Relaxed structures from a DFT study of interstitial O at the Si core of the basal 90° Shockley partial in SiC (P63mc)

They can include metastable forms and reference structures, such as a clean host or a free molecule. Learned potentials proposed many of the starting structures, and made any amorphous part.

The defect in the dipole's cell (C448OSi448), relaxed in r2SCAN:
897
Lattice="19.5527 -20.1928 -1.5565 17.7566 20.1928 1.5522 0 0 12.3107" pbc="T T T"
Si 8.973 -2.389 -0.184
C 8.889 -5.508 -0.063
C 17.594 -17.963 -0.015
Si 19.382 -17.339 -0.01
C 19.462 -15.446 -0.011
Si 15.948 -14.791 -0.012
Si 21.249 -14.82 -0.012
C 15.974 -12.903 -0.012
C 21.287 -12.917 -0.013
Si 14.207 -12.278 -0.012
Si 19.515 -12.285 -0.012
Si 24.855 -12.305 -0.02
C 14.204 -10.405 -0.013
C 19.522 -10.393 -0.011
C 24.867 -10.393 -0.014
Si 12.428 -9.796 -0.014
Si 17.743 -9.764 -0.011
Si 23.085 -9.75 -0.012
Si 28.434 -9.756 -0.016
C 12.41 -7.921 -0.019
C 17.72 -7.872 -0.01
C 23.077 -7.839 -0.009
C 28.444 -7.827 -0.01
Si 8.883 -7.358 -0.035
Si 14.169 -7.285 -0.012
Si 19.489 -7.238 -0.009
Si 24.86 -7.19 -0.008
Si 30.239 -7.205 -0.019
C 14.127 -5.408 -0.008
C 19.433 -5.348 -0.006
C 24.831 -5.277 -0.002
C 30.27 -5.291 -0.025
Si 10.643 -4.89 -0.019
Si 5.411 -4.815 -0.022
Si 15.87 -4.749 -0.005
Si 21.197 -4.702 -0.007
Si 32.091 -4.69 -0.013
Si 26.626 -4.609 0.027
C 10.651 -3.059 -0.009
C 5.494 -2.928 -0.019
C 15.767 -2.858 0.002
C 21.074 -2.806 -0.009
C 32.183 -2.787 -0.02
Si 13.982 -2.255 0.004
Si 3.795 -2.239 0.01
Si 19.253 -2.195 -0.004
Si 24.635 -2.099 0.019
Si 30.399 -2.108 -0.029
C 13.775 -0.367 0.028
C 19.029 -0.31 -0.004
C 36.027 -0.303 -0.009
C 26.572 -2.682 0.084
C 4.061 -0.346 0.071
Si 5.936 0.244 0.122
Si 11.983 0.228 0.071
Si 27.404 0.481 0.307
Si 9.402 0.204 1.202
O 26.213 0.008 1.33
C 8.072 -3.031 1.363
C 8.965 2.096 1.413
C 20.242 -17.978 1.533
C 22.125 -15.463 1.529
C 16.816 -15.429 1.526
Si 18.592 -14.805 1.527
Si 23.923 -14.847 1.521
C 13.326 -12.886 1.527
C 18.627 -12.909 1.526
C 23.956 -12.935 1.521
Si 16.859 -12.28 1.526
Si 22.181 -12.291 1.525
C 11.547 -10.418 1.525
C 16.861 -10.397 1.527
C 22.192 -10.39 1.527
C 27.54 -10.404 1.522
Si 9.771 -9.815 1.522
Si 15.084 -9.778 1.526
Si 20.41 -9.758 1.528
Si 25.761 -9.748 1.525
C 9.764 -7.949 1.51
C 15.062 -7.895 1.526
C 20.391 -7.858 1.53
C 25.764 -7.825 1.53
Si 11.528 -7.33 1.525
Si 16.822 -7.257 1.529
Si 22.167 -7.22 1.53
Si 27.552 -7.18 1.533
C 6.258 -5.46 1.515
C 11.507 -5.468 1.529
C 16.769 -5.371 1.533
C 22.117 -5.324 1.533
C 27.563 -5.261 1.544
Si 8.03 -4.88 1.457
Si 13.239 -4.79 1.53
Si 18.522 -4.724 1.533
Si 23.891 -4.667 1.533
Si 29.399 -4.659 1.531
C 2.895 -2.872 1.541
C 13.163 -2.898 1.542
C 18.404 -2.831 1.537
C 23.762 -2.77 1.537
C 29.484 -2.774 1.531
Si 6.375 -2.36 1.526
Si 11.393 -2.313 1.526
Si 16.601 -2.216 1.543
Si 21.921 -2.167 1.535
Si 33.134 -2.173 1.526
C 1.355 -0.316 1.55
C 21.645 -0.284 1.533
C 33.388 -0.279 1.499
Si 19.855 0.331 1.541
Si 35.183 0.337 1.523
Si 30.071 0.397 1.53
Si 24.736 0.533 1.506
C 19.701 2.224 1.544
Si 5.186 2.799 1.544
Si 10.748 2.759 1.515
Si 16.141 2.823 1.547
Si 21.443 2.87 1.544
Si 31.886 2.902 1.542
C 5.251 4.7 1.535
C 10.685 4.662 1.531
C 16.06 4.714 1.543
C 21.383 4.752 1.546
C 31.933 4.784 1.542
Si 7.058 5.311 1.508
Si 12.465 5.318 1.54
Si 17.83 5.357 1.543
Si 28.419 5.439 1.547
C 7.078 7.234 1.526
C 12.442 7.229 1.54
C 17.794 7.252 1.543
C 23.113 7.28 1.546
C 28.42 7.307 1.541
Si 10.653 7.858 1.537
Si 16.009 7.871 1.543
Si 21.337 7.887 1.544
Si 26.648 7.906 1.546
C 10.658 9.776 1.541
C 16.006 9.766 1.543
C 21.327 9.764 1.542
C 26.642 9.768 1.537
Si 14.229 10.403 1.543
Si 19.557 10.396 1.543
Si 24.867 10.377 1.539
C 24.866 12.245 1.535
C 14.254 12.309 1.545
C 19.573 12.286 1.544
Si 16.043 12.93 1.546
Si 21.349 12.897 1.542
C 16.102 14.823 1.548
C 21.392 14.778 1.542
Si 17.898 15.449 1.548
Si 27.699 -2.067 1.595
C 11.15 -0.422 1.592
C 16.375 -0.33 1.56
Si 3.159 0.303 1.567
Si 14.557 0.285 1.584
C 3.359 2.196 1.55
C 14.371 2.178 1.551
C 30.122 2.292 1.555
C 24.87 2.367 1.556
Si 26.652 2.939 1.603
C 26.654 4.807 1.567
Si 23.135 5.403 1.551
C 18.015 17.346 1.554
Si 16.268 17.995 1.55
C 28.397 -0.256 1.701
C 6.747 -0.524 1.758
C 8.277 -0.529 2.472
Si 8.808 -2.36 2.906
Si 8.882 -7.345 3.045
C 8.878 -5.484 3.02
Si 10.617 -4.835 3.049
C 30.893 -0.249 3.043
Si 7.941 2.721 2.972
C 7.954 4.644 3.026
C 17.59 -17.962 3.067
Si 19.378 -17.339 3.07
C 19.459 -15.445 3.067
Si 15.954 -14.781 3.066
Si 21.247 -14.819 3.066
C 15.979 -12.897 3.066
C 21.285 -12.917 3.064
Si 14.209 -12.28 3.067
Si 19.514 -12.285 3.066
Si 24.857 -12.307 3.058
C 14.206 -10.407 3.066
C 19.521 -10.393 3.067
C 24.868 -10.394 3.063
Si 12.431 -9.8 3.063
Si 17.742 -9.766 3.067
Si 23.086 -9.751 3.066
Si 28.433 -9.755 3.064
C 12.416 -7.931 3.059
C 17.718 -7.873 3.068
C 23.077 -7.839 3.068
C 28.444 -7.825 3.073
Si 14.171 -7.287 3.063
Si 19.487 -7.239 3.069
Si 24.86 -7.19 3.068
Si 30.239 -7.204 3.076
C 14.13 -5.409 3.065
C 19.431 -5.35 3.072
C 24.832 -5.277 3.069
C 30.271 -5.29 3.085
Si 5.412 -4.82 3.064
Si 15.87 -4.747 3.072
Si 21.195 -4.704 3.072
Si 32.097 -4.697 3.073
Si 26.624 -4.602 3.067
C 5.5 -2.942 3.072
C 10.574 -2.94 3.056
C 15.764 -2.854 3.08
C 21.069 -2.811 3.075
C 32.203 -2.804 3.079
C 26.568 -2.663 3.063
Si 3.79 -2.248 3.08
Si 13.973 -2.249 3.086
Si 19.25 -2.196 3.078
Si 24.648 -2.107 3.053
Si 30.435 -2.108 3.066
C 13.689 -0.367 3.141
C 3.978 -0.35 3.109
C 19.019 -0.312 3.08
C 36.018 -0.301 3.076
C 24.224 -0.242 3.079
Si 5.769 0.241 3.146
Si 0.517 0.322 3.093
Si 17.225 0.312 3.089
Si 22.439 0.357 3.101
Si 32.615 0.363 3.066
C 6.071 2.132 3.067
C 11.656 2.12 3.086
C 17.054 2.206 3.084
C 22.32 2.251 3.092
C 32.733 2.259 3.078
C 27.54 2.353 3.137
Si 2.495 2.833 3.092
Si 13.444 2.784 3.09
Si 18.807 2.846 3.083
Si 24.043 2.934 3.111
Si 34.503 2.874 3.077
Si 29.29 2.987 3.087
C 13.371 4.683 3.081
C 18.731 4.732 3.083
C 24.017 4.8 3.101
C 29.302 4.841 3.079
Si 9.757 5.282 3.065
Si 15.151 5.337 3.083
Si 20.49 5.376 3.085
Si 25.777 5.428 3.102
Si 31.073 5.432 3.079
C 9.757 7.212 3.075
C 15.119 7.24 3.082
C 20.458 7.263 3.083
C 25.767 7.297 3.087
Si 7.978 7.868 3.069
Si 13.331 7.863 3.082
Si 18.679 7.879 3.082
Si 23.991 7.897 3.085
Si 29.308 7.909 3.08
C 13.332 9.769 3.082
C 18.671 9.765 3.082
C 23.983 9.764 3.079
Si 11.554 10.422 3.081
Si 16.898 10.4 3.082
Si 22.211 10.387 3.081
C 11.571 12.345 3.084
C 16.921 12.297 3.084
C 22.218 12.267 3.08
Si 18.702 12.918 3.083
Si 23.991 12.864 3.073
Si 13.37 12.952 3.083
C 18.758 14.807 3.086
C 13.42 14.85 3.084
Si 20.543 15.426 3.084
Si 15.23 15.467 3.086
C 15.343 17.365 3.088
Si 18.919 17.979 3.094
Si 11.813 0.219 3.188
Si 27.919 0.54 3.395
Si 8.339 0.213 4.293
C 8.058 -3.01 4.496
Si 29.992 0.534 4.472
C 8.794 2.082 4.503
C 20.241 -17.977 4.607
C 22.124 -15.461 4.603
C 16.81 -15.434 4.605
Si 18.589 -14.808 4.606
Si 23.923 -14.846 4.596
C 13.323 -12.893 4.606
C 18.625 -12.911 4.605
C 23.956 -12.934 4.597
Si 16.858 -12.281 4.606
Si 22.181 -12.291 4.602
C 11.549 -10.416 4.602
C 16.86 -10.397 4.606
C 22.192 -10.39 4.604
C 27.539 -10.405 4.599
Si 9.772 -9.815 4.597
Si 15.083 -9.777 4.604
Si 20.41 -9.758 4.606
Si 25.761 -9.747 4.602
C 9.764 -7.951 4.583
C 15.06 -7.893 4.604
C 20.392 -7.858 4.608
C 25.762 -7.822 4.607
Si 11.527 -7.327 4.589
Si 16.822 -7.257 4.607
Si 22.169 -7.219 4.608
Si 27.546 -7.17 4.61
C 6.259 -5.466 4.597
C 11.505 -5.462 4.582
C 16.767 -5.372 4.61
C 22.121 -5.322 4.61
C 27.536 -5.232 4.62
Si 8.021 -4.871 4.556
Si 13.245 -4.801 4.604
Si 18.521 -4.726 4.612
Si 23.9 -4.666 4.61
Si 29.344 -4.598 4.605
C 2.898 -2.866 4.621
C 13.177 -2.92 4.614
C 18.402 -2.833 4.617
C 23.795 -2.767 4.609
C 29.345 -2.621 4.599
Si 11.412 -2.366 4.626
Si 6.379 -2.3 4.608
Si 16.601 -2.217 4.62
Si 21.929 -2.173 4.614
Si 33.145 -2.174 4.609
C 1.37 -0.317 4.641
C 16.389 -0.331 4.628
C 21.622 -0.297 4.62
C 33.398 -0.283 4.618
Si 14.582 0.287 4.642
Si 19.845 0.329 4.623
Si 35.184 0.338 4.622
Si 25.077 0.39 4.598
C 3.374 2.19 4.634
C 14.387 2.181 4.625
C 19.698 2.223 4.624
C 24.949 2.287 4.628
C 30.152 2.388 4.62
Si 10.678 2.686 4.599
Si 5.206 2.784 4.627
Si 16.149 2.826 4.624
Si 21.439 2.871 4.627
Si 31.903 2.935 4.616
C 10.652 4.622 4.61
C 5.259 4.69 4.615
C 16.064 4.716 4.621
C 21.381 4.754 4.625
C 26.661 4.819 4.642
C 31.945 4.808 4.617
Si 7.065 5.298 4.588
Si 12.448 5.298 4.616
Si 17.832 5.359 4.622
Si 23.131 5.416 4.63
Si 28.425 5.438 4.627
C 7.081 7.226 4.604
C 12.433 7.218 4.618
C 17.795 7.253 4.621
C 23.11 7.288 4.624
C 28.425 7.307 4.621
Si 10.651 7.858 4.614
Si 16.01 7.872 4.62
Si 21.335 7.89 4.622
Si 26.65 7.905 4.623
C 10.658 9.776 4.618
C 16.006 9.766 4.621
C 21.326 9.766 4.62
C 26.642 9.766 4.614
Si 14.23 10.406 4.62
Si 19.556 10.396 4.621
Si 24.868 10.379 4.616
C 24.867 12.25 4.611
C 14.254 12.312 4.622
C 19.572 12.286 4.622
Si 16.043 12.931 4.623
Si 21.348 12.896 4.62
C 16.102 14.824 4.625
C 21.391 14.777 4.621
Si 17.898 15.451 4.626
C 18.014 17.349 4.632
Si 16.265 17.995 4.629
Si 27.373 -2.055 4.66
C 6.595 -0.403 4.687
C 26.875 -0.225 4.747
Si 3.188 0.299 4.667
Si 26.672 2.956 4.663
C 11.019 -0.536 4.836
C 9.479 -0.556 5.513
Si 8.973 -2.389 5.971
C 17.589 -17.964 6.141
Si 19.379 -17.34 6.146
C 19.46 -15.447 6.144
Si 15.943 -14.796 6.143
Si 21.248 -14.821 6.144
C 15.972 -12.905 6.143
C 21.286 -12.918 6.142
Si 14.206 -12.278 6.143
Si 19.514 -12.286 6.143
Si 24.855 -12.305 6.135
C 14.204 -10.405 6.142
C 19.521 -10.394 6.144
C 24.867 -10.393 6.141
Si 12.428 -9.795 6.141
Si 17.742 -9.765 6.144
Si 23.085 -9.751 6.143
Si 28.433 -9.755 6.138
C 12.41 -7.921 6.136
C 17.719 -7.873 6.145
C 23.076 -7.84 6.146
C 28.443 -7.825 6.144
Si 8.883 -7.358 6.12
Si 14.169 -7.286 6.143
Si 19.488 -7.24 6.147
Si 24.859 -7.193 6.147
Si 30.237 -7.201 6.136
C 8.889 -5.508 6.092
C 14.126 -5.408 6.147
C 19.431 -5.351 6.15
C 30.265 -5.284 6.132
Si 10.643 -4.891 6.136
Si 5.411 -4.815 6.134
Si 15.87 -4.75 6.15
Si 32.088 -4.688 6.142
C 10.651 -3.059 6.146
C 5.494 -2.928 6.136
C 32.174 -2.782 6.137
Si 30.385 -2.105 6.122
C 24.216 -0.257 6.116
C 30.664 -0.216 6.079
Si 22.466 0.352 6.141
Si 32.515 0.37 6.124
C 11.682 2.121 6.142
Si 7.952 2.725 6.09
C 7.958 4.648 6.125
Si 9.758 5.286 6.144
Si 7.978 7.868 6.146
C 24.829 -5.281 6.154
Si 21.196 -4.707 6.15
Si 26.62 -4.611 6.182
C 15.766 -2.859 6.158
C 21.072 -2.813 6.154
C 26.561 -2.675 6.239
Si 13.982 -2.255 6.16
Si 3.796 -2.239 6.165
Si 19.251 -2.198 6.156
Si 24.633 -2.112 6.171
C 13.773 -0.367 6.184
C 4.062 -0.346 6.226
C 19.021 -0.314 6.168
C 36.031 -0.304 6.153
Si 11.983 0.228 6.226
Si 0.513 0.323 6.169
Si 17.216 0.311 6.174
C 6.102 2.141 6.183
C 17.052 2.205 6.167
C 22.335 2.248 6.155
C 27.515 2.349 6.219
C 32.709 2.256 6.154
Si 2.492 2.836 6.167
Si 13.456 2.796 6.154
Si 18.808 2.844 6.165
Si 24.059 2.932 6.156
Si 29.272 2.942 6.17
Si 34.491 2.868 6.157
C 13.376 4.69 6.156
C 18.731 4.731 6.162
C 24.022 4.8 6.159
C 29.294 4.815 6.166
Si 15.153 5.341 6.158
Si 20.491 5.375 6.164
Si 25.781 5.433 6.176
Si 31.065 5.422 6.157
C 9.758 7.214 6.152
C 15.12 7.242 6.158
C 20.458 7.263 6.162
C 25.768 7.301 6.164
Si 13.332 7.862 6.156
Si 18.679 7.879 6.161
Si 23.992 7.899 6.162
Si 29.31 7.914 6.158
C 13.333 9.767 6.158
C 18.671 9.766 6.16
C 23.983 9.765 6.157
Si 11.556 10.417 6.158
Si 16.898 10.4 6.16
Si 22.211 10.388 6.158
C 11.577 12.333 6.163
C 16.92 12.298 6.162
C 22.218 12.267 6.157
Si 13.372 12.949 6.163
Si 18.702 12.918 6.161
Si 23.992 12.862 6.152
C 13.425 14.848 6.167
C 18.758 14.808 6.163
Si 20.543 15.429 6.163
Si 15.233 15.466 6.165
C 15.349 17.363 6.169
Si 18.922 17.98 6.174
Si 5.936 0.243 6.277
Si 27.165 0.533 6.498
Si 9.402 0.204 7.357
C 8.073 -3.031 7.518
Si 8.03 -4.88 7.612
Si 25.074 0.532 7.563
C 8.965 2.096 7.569
C 20.241 -17.979 7.687
C 22.125 -15.463 7.684
C 16.811 -15.432 7.681
Si 18.589 -14.807 7.682
Si 23.923 -14.848 7.677
C 13.326 -12.886 7.682
C 18.626 -12.911 7.682
C 23.956 -12.935 7.676
Si 16.858 -12.281 7.681
Si 22.181 -12.292 7.68
C 11.548 -10.416 7.681
C 16.86 -10.398 7.682
C 22.192 -10.391 7.682
C 27.54 -10.404 7.677
Si 9.771 -9.814 7.678
Si 15.083 -9.779 7.682
Si 20.409 -9.76 7.683
Si 25.761 -9.749 7.68
C 9.763 -7.949 7.666
C 15.061 -7.896 7.681
C 20.391 -7.86 7.685
C 25.763 -7.827 7.685
Si 11.528 -7.33 7.681
Si 16.821 -7.258 7.685
Si 22.167 -7.223 7.686
Si 27.551 -7.182 7.688
C 6.258 -5.46 7.671
C 11.507 -5.468 7.684
C 16.767 -5.373 7.688
C 22.116 -5.329 7.689
C 27.559 -5.263 7.698
Si 13.238 -4.79 7.685
Si 18.521 -4.727 7.689
Si 23.89 -4.672 7.691
Si 29.389 -4.653 7.685
C 2.896 -2.872 7.696
C 13.163 -2.899 7.698
C 18.4 -2.835 7.694
C 23.769 -2.777 7.696
C 29.46 -2.756 7.685
Si 6.375 -2.36 7.681
Si 11.392 -2.313 7.681
Si 16.598 -2.217 7.699
Si 21.929 -2.174 7.693
Si 33.128 -2.173 7.68
C 11.149 -0.422 7.747
C 1.358 -0.317 7.706
C 16.369 -0.332 7.718
C 21.675 -0.292 7.695
C 33.376 -0.281 7.655
Si 3.161 0.303 7.723
Si 14.554 0.284 7.74
Si 19.873 0.329 7.701
Si 35.176 0.336 7.679
Si 29.937 0.394 7.67
C 3.36 2.196 7.706
C 14.37 2.178 7.707
C 19.713 2.222 7.7
C 30.088 2.287 7.709
C 24.909 2.383 7.707
Si 5.186 2.799 7.699
Si 10.747 2.759 7.671
Si 16.14 2.824 7.703
Si 21.458 2.866 7.698
Si 31.865 2.893 7.696
C 5.252 4.7 7.69
C 10.684 4.662 7.686
C 16.059 4.714 7.699
C 21.389 4.75 7.702
C 26.664 4.84 7.726
C 31.924 4.778 7.697
Si 7.058 5.311 7.664
Si 12.465 5.318 7.695
Si 17.829 5.358 7.699
Si 23.142 5.402 7.706
Si 28.426 5.452 7.701
C 7.078 7.234 7.682
C 12.441 7.229 7.696
C 17.793 7.253 7.699
C 23.115 7.28 7.702
C 28.425 7.316 7.696
Si 10.653 7.858 7.693
Si 16.009 7.872 7.698
Si 21.339 7.887 7.7
Si 26.65 7.908 7.702
C 10.658 9.776 7.696
C 16.006 9.766 7.699
C 21.328 9.764 7.698
C 26.642 9.77 7.693
Si 14.229 10.404 7.699
Si 19.557 10.396 7.698
Si 24.867 10.378 7.695
C 24.866 12.246 7.69
C 14.254 12.31 7.701
C 19.573 12.286 7.699
Si 16.043 12.93 7.701
Si 21.349 12.897 7.697
C 16.102 14.824 7.704
C 21.393 14.779 7.698
Si 17.898 15.449 7.704
C 18.015 17.345 7.711
Si 16.268 17.994 7.707
Si 27.664 -2.092 7.754
Si 26.663 2.985 7.751
C 6.747 -0.524 7.913
C 28.162 -0.238 7.87
C 8.277 -0.529 8.627
Si 8.808 -2.36 9.061
Si 7.941 2.721 9.127
C 17.588 -17.963 9.218
Si 19.377 -17.339 9.223
C 19.459 -15.446 9.221
Si 15.954 -14.782 9.222
Si 21.246 -14.819 9.221
C 15.979 -12.897 9.222
C 21.285 -12.917 9.219
Si 14.209 -12.28 9.223
Si 19.514 -12.285 9.221
Si 24.857 -12.307 9.213
C 14.206 -10.407 9.222
C 19.521 -10.394 9.222
C 24.868 -10.394 9.219
Si 12.43 -9.8 9.22
Si 17.742 -9.766 9.222
Si 23.085 -9.752 9.221
Si 28.433 -9.756 9.219
C 12.416 -7.932 9.215
C 17.718 -7.874 9.223
C 23.077 -7.841 9.224
C 28.444 -7.827 9.227
Si 8.882 -7.345 9.2
Si 14.171 -7.287 9.219
Si 19.487 -7.241 9.224
Si 24.859 -7.194 9.224
Si 30.237 -7.203 9.229
C 8.878 -5.484 9.175
C 14.129 -5.41 9.22
C 19.43 -5.352 9.228
C 24.832 -5.284 9.226
C 30.268 -5.286 9.237
Si 5.412 -4.82 9.22
Si 10.617 -4.835 9.205
Si 15.869 -4.748 9.227
Si 21.195 -4.707 9.227
Si 32.094 -4.696 9.228
Si 26.624 -4.618 9.227
C 5.5 -2.942 9.228
C 10.574 -2.94 9.212
C 15.762 -2.855 9.235
C 21.069 -2.816 9.228
C 32.192 -2.8 9.232
C 26.572 -2.686 9.226
Si 3.791 -2.248 9.235
Si 13.972 -2.249 9.242
Si 19.251 -2.199 9.231
Si 24.678 -2.115 9.205
Si 30.421 -2.112 9.222
C 19.019 -0.316 9.226
C 36.019 -0.302 9.227
C 24.406 -0.232 9.172
C 30.83 -0.248 9.162
Si 0.517 0.322 9.246
Si 17.225 0.312 9.241
Si 22.539 0.362 9.209
Si 32.578 0.36 9.203
C 6.071 2.132 9.222
C 11.655 2.12 9.242
C 17.056 2.206 9.238
C 22.346 2.249 9.24
C 32.719 2.255 9.229
Si 2.495 2.833 9.247
Si 13.444 2.784 9.246
Si 18.81 2.846 9.234
Si 34.494 2.871 9.23
Si 29.282 2.995 9.245
C 7.954 4.644 9.181
C 13.371 4.683 9.236
C 18.731 4.733 9.236
C 29.302 4.846 9.236
Si 9.757 5.282 9.22
Si 15.15 5.338 9.238
Si 20.491 5.376 9.237
Si 31.073 5.433 9.236
C 9.757 7.211 9.23
C 15.118 7.241 9.237
C 20.458 7.263 9.237
C 25.768 7.303 9.245
Si 7.978 7.868 9.224
Si 13.33 7.863 9.237
Si 18.679 7.88 9.237
Si 23.992 7.899 9.24
Si 29.31 7.913 9.236
C 13.331 9.769 9.238
C 18.671 9.766 9.237
C 23.983 9.766 9.235
Si 11.553 10.423 9.236
Si 16.898 10.4 9.238
Si 22.211 10.388 9.236
C 11.571 12.347 9.238
C 16.921 12.297 9.239
C 22.218 12.268 9.235
Si 18.702 12.917 9.239
Si 23.991 12.865 9.228
Si 13.369 12.953 9.238
C 18.759 14.807 9.241
C 13.418 14.853 9.239
Si 20.543 15.426 9.239
Si 15.229 15.468 9.241
C 15.338 17.366 9.243
Si 18.921 17.979 9.249
C 13.686 -0.367 9.297
C 3.979 -0.35 9.265
Si 5.77 0.241 9.301
Si 11.812 0.219 9.343
C 27.53 2.371 9.298
Si 24.065 2.928 9.256
C 24.026 4.798 9.256
Si 25.781 5.436 9.261
Si 27.88 0.558 9.577
Si 8.339 0.213 10.449
Si 29.995 0.538 10.625
C 9.764 -7.951 10.739
Si 11.527 -7.327 10.745
C 11.505 -5.463 10.738
Si 8.021 -4.871 10.711
C 8.058 -3.01 10.651
C 21.646 -0.294 10.721
C 33.39 -0.283 10.75
C 8.794 2.082 10.658
Si 7.065 5.298 10.743
C 20.24 -17.976 10.761
C 22.124 -15.461 10.758
C 16.813 -15.432 10.76
Si 18.591 -14.807 10.761
Si 23.923 -14.846 10.752
C 13.322 -12.894 10.762
C 18.626 -12.91 10.761
C 23.956 -12.934 10.752
Si 16.859 -12.28 10.761
Si 22.181 -12.291 10.757
C 11.548 -10.418 10.759
C 16.86 -10.397 10.762
C 22.192 -10.39 10.76
C 27.539 -10.405 10.754
Si 9.772 -9.815 10.753
Si 15.084 -9.777 10.76
Si 20.41 -9.758 10.761
Si 25.761 -9.748 10.758
C 15.06 -7.893 10.76
C 20.393 -7.857 10.763
C 25.762 -7.824 10.763
Si 16.822 -7.257 10.762
Si 22.17 -7.218 10.763
Si 27.547 -7.174 10.766
C 6.259 -5.466 10.752
C 16.767 -5.372 10.765
C 22.124 -5.32 10.765
C 27.539 -5.241 10.777
Si 13.245 -4.801 10.759
Si 18.521 -4.726 10.767
Si 23.903 -4.662 10.764
Si 29.346 -4.603 10.763
C 2.898 -2.866 10.776
C 13.177 -2.921 10.77
C 18.401 -2.834 10.77
C 23.804 -2.758 10.759
C 29.348 -2.625 10.759
Si 11.411 -2.366 10.782
Si 6.379 -2.3 10.764
Si 16.601 -2.217 10.773
Si 21.937 -2.171 10.759
Si 33.143 -2.175 10.761
Si 27.382 -2.071 10.82
C 6.595 -0.403 10.843
C 1.37 -0.317 10.795
C 16.388 -0.331 10.779
Si 3.188 0.299 10.822
Si 14.582 0.287 10.796
Si 19.857 0.329 10.751
Si 35.181 0.338 10.766
Si 25.105 0.399 10.78
C 3.374 2.19 10.789
C 14.387 2.181 10.779
C 19.702 2.222 10.771
C 24.952 2.292 10.793
C 30.15 2.389 10.774
Si 10.678 2.686 10.754
Si 5.206 2.784 10.782
Si 16.149 2.826 10.776
Si 21.443 2.87 10.77
Si 31.902 2.936 10.771
Si 26.672 2.959 10.828
C 10.652 4.622 10.766
C 5.259 4.69 10.77
C 16.064 4.716 10.775
C 21.383 4.754 10.775
C 26.663 4.821 10.804
C 31.945 4.807 10.773
Si 12.448 5.298 10.772
Si 17.832 5.359 10.775
Si 23.132 5.415 10.78
Si 28.426 5.439 10.785
C 7.081 7.226 10.759
C 12.433 7.218 10.773
C 17.795 7.253 10.776
C 23.11 7.288 10.778
C 28.425 7.307 10.778
Si 10.651 7.858 10.769
Si 16.01 7.872 10.775
Si 21.335 7.89 10.777
Si 26.65 7.906 10.781
C 10.658 9.776 10.773
C 16.006 9.766 10.776
C 21.326 9.766 10.775
C 26.642 9.767 10.771
Si 14.23 10.406 10.775
Si 19.556 10.396 10.776
Si 24.868 10.379 10.772
C 24.867 12.25 10.767
C 14.254 12.312 10.777
C 19.573 12.286 10.777
Si 16.043 12.931 10.777
Si 21.348 12.896 10.775
C 16.102 14.825 10.779
C 21.392 14.777 10.776
Si 17.898 15.451 10.781
C 18.014 17.349 10.786
Si 16.265 17.995 10.783
C 26.902 -0.232 10.936
C 11.019 -0.536 10.992
C 9.479 -0.556 11.669
C 24.148 -0.243 12.248
C 30.712 -0.218 12.216
Si 7.952 2.725 12.246
Si 0.512 0.324 12.321
Si 17.22 0.312 12.321
Si 22.415 0.357 12.262
Si 32.541 0.371 12.267
C 6.101 2.141 12.338
C 11.682 2.121 12.297
C 17.053 2.205 12.318
C 22.317 2.253 12.306
C 32.719 2.259 12.306
Si 2.492 2.836 12.321
Si 13.457 2.796 12.309
Si 18.808 2.844 12.314
Si 24.043 2.936 12.306
Si 29.284 2.94 12.334
Si 34.498 2.87 12.31
C 7.958 4.648 12.281
C 13.376 4.69 12.311
C 18.731 4.731 12.315
C 24.016 4.801 12.313
C 29.294 4.81 12.323
Si 9.758 5.286 12.3
Si 15.154 5.34 12.312
Si 20.491 5.375 12.316
Si 25.777 5.428 12.334
Si 31.067 5.421 12.315
C 9.758 7.214 12.307
C 15.121 7.242 12.313
C 20.458 7.262 12.316
C 25.766 7.297 12.322
Si 7.978 7.867 12.301
Si 13.332 7.862 12.311
Si 18.679 7.879 12.315
Si 23.991 7.897 12.317
Si 29.308 7.911 12.315
C 13.334 9.767 12.313
C 18.671 9.765 12.315
C 23.983 9.764 12.312
Si 11.556 10.417 12.313
Si 16.898 10.4 12.315
Si 22.211 10.387 12.313
C 11.577 12.333 12.316
C 16.92 12.298 12.316
C 22.218 12.267 12.313
Si 13.372 12.949 12.317
Si 18.702 12.918 12.316
Si 23.992 12.862 12.308
C 13.425 14.848 12.32
C 18.758 14.808 12.318
Si 20.543 15.429 12.318
Si 15.233 15.466 12.32
C 15.348 17.363 12.322
Si 18.921 17.98 12.329
C 27.523 2.318 12.38
